Si (space group Fd3̄m), interstitial Li at the Frank partial of interstitial type, Burgers vector 1/3⟨111⟩, line along ⟨110⟩, fault plane (111), core structure: 5/7 ring, with every atom fourfold, one defect per 15.4 Å of line by DFT (r2SCAN) (remark: this method missed its lab check) -> dislocation binding energy for a Fermi level 0.16 eV above the valence band maximum, positive if attractive 0.30 eV, dislocation binding energy for a Fermi level 0.42 eV above the valence band maximum, positive if attractive 0.30 eV
GaAs (space group F4̄3m), interstitial Li at the As core of the Lomer edge dislocation, Burgers vector 1/2⟨110⟩, line along ⟨110⟩, glide plane (001), core structure: 5/7 ring, one defect per 16.0 Å of line by dielectric-dependent r2SCAN hybrid on r2SCAN geometries (remark: the same calculation in r2SCAN missed its lab check in Si; may be much too strong, as the cell's other dislocations add to the shear; only the best place tried, as it's hardly bound or is repelled; includes the potential of a charged line, which depends on the cell; the crystal between the cell's cores is strongly sheared) -> binding energy to the dislocation in charge state +1 (positive = attractive) -0.02 eV
SiC (space group F-43m), S on C's site at the Si core of the 90° Shockley partial, Burgers vector 1/6⟨112⟩, line along ⟨110⟩, glide plane (111), core structure: glide set, with the double-period reconstruction, one defect per 12.3 Å of line by dielectric-dependent r2SCAN hybrid on r2SCAN geometries (remark: the same calculation in r2SCAN missed its lab check in Si) -> binding energy to the dislocation in charge state +2 (positive = attractive) 1.28 eV